Calculated properties

Task: estimate the SevenNet-l3i5 (machine-learned potential) result for Al2SnO5 (P-1) (-0.8% biaxial strain in the (001) plane).
Answer: E_strain 0.944 meV per atom and direction-averaged in-plane stress σip (positive for tension) -1.737 GPa

Task: estimate the WC result for L12 MgAg3 (+1.5% biaxial strain in the (001) plane).
Answer: calculated E_gap 0.0 eV